Simulation summary

Formula	Space group	Theory	Crystallographic density Dx [g/cc]	Signed distance to the hull of all other phases (positive above) [meV/atom]	E_coh [eV atom⁻¹]	Total DOS at the Fermi energy [per eV per atom]
trigonal Cu₂SbS	P-3m1, No. 164	DFT (r2SCAN)	6.03	203	3.29	0.66